Simulation summary

Formula; Functional; Hole barrier from the first layer into the second [eV]; Theoretical first layer's gap [eV]; Theoretical second layer's gap [eV]
junction between LaScO3 and CaTi0.25Hf0.75O3, pseudomorphic on CaTi0.25Hf0.75O3(001); a dielectric-dependent hybrid + SOC; 0.279; 6.211; 5.063
Ba0.5Pb0.5HfO3/BaSnO3 on BaSnO3(001); a dielectric-dependent hybrid + SOC; 0.892; 4.457; 3.031